DFT results

## terbium nickel boride Tb3Ni13B2 (P6/mmm)
r2SCAN+rVV10 results
bulk modulus: 177 GPa

## scandium molybdenum boride ScMoB4 (P6/mmm)
r2SCAN results
bulk modulus: 252 GPa